{"compound": "pyrite-type tin dioxide", "space_group": "Pa-3", "experiment": "SnO2 (phase not stated): band gap = 3.6 eV (macroscopic bulk)", "method": "r²SCAN", "theoretical band-gap energy [eV]": 1.56}
{"compound": "La2HfTe4S", "space_group": "Pbam", "method": "HSE", "theoretical band-gap energy [eV]": 0.00}
{"compound": "Nb2Ag2Hg7Pb5S4", "space_group": "P3m1", "method": "GGA-PBEsol", "theoretical band-gap energy [eV]": 0.00}
{"compound": "W7Tc5Zn2Si22H", "space_group": "Cm", "system": "no spin", "method": "r²SCAN", "theoretical band-gap energy [eV]": 0.00}
{"compound": "RbZn3GaS5", "space_group": "P2221", "method": "HSE", "theoretical band-gap energy [eV]": 2.76}
{"compound": "HfMnCo4", "space_group": "F-43m", "method": "r²SCAN", "theoretical band-gap energy [eV]": 0.00}
{"compound": "BaPdS", "space_group": "I4/mmm", "method": "HSE", "theoretical band-gap energy [eV]": 0.83}
{"compound": "Hf10Nb6C15", "space_group": "Im-3m", "method": "r²SCAN", "theoretical band-gap energy [eV]": 0.00}